DFT (PBE) run on Sn3Ge3Si2 (space group P3m1), -0.5% biaxial strain in the (11-20) plane finished: average DOS within approximately ±0.2 eV of the Fermi level = 0.065 states/eV per atom
DFT (PBE) run on HfZrCo6B (space group P4mm) finished: volume per atom = 12.1 Å³ per atom
DFT-LDA run on Fe2Co (space group Fmmm), -1.5% biaxial strain in the (010) plane finished: average DOS within approximately ±0.2 eV of the Fermi level = 0.657 states/eV per atom, ⟨v_F⟩ = 4.005 10⁵ m/s, spin polarization P close to the Fermi level = -41.07 %, largest atomic spin magnetic moment = 2.534 μB
DFT (PBE) run on ZrSn3S8 (space group R-3m), -0.75% biaxial strain in the (0001) plane finished: perpendicular strain ε_⊥ along the (0001) normal = 0.340 %